Simulation summary

* GaCdInO4 (R3m), at 7.5 GPa: DFT-PBEsol unit-cell edge length a 3.322 angstrom, unit-cell parameter c 26.77 angstrom, crystal density 7.030 g/cm3, avg. NN distance rNN 2.007 angstrom
* InGa2As2Sb (P3m1): hybrid DFT (HSE06) computed electronic band gap 0.0 eV